Calculated properties

r²SCAN ΔSCF on r²SCAN+rVV10 geometries gives an Al atom (bonded to 2 C, and to O and Ru of the surface) of intact adsorbed AlHMe2 on Ru(0001), with a quarter layer of O in hcp hollows (2×2) (coverage 0.99 per nm²) (remark: its lab check passed, but had no case like this; partly dissociated, with a bond stretched by over 18%; its calibration, in a metal, may not carry over; at best metastable, as a reacted form is lower) an E_B(Al 2p3/2) (E_F = 0, calibrated to one experimental line) of 72.61 eV.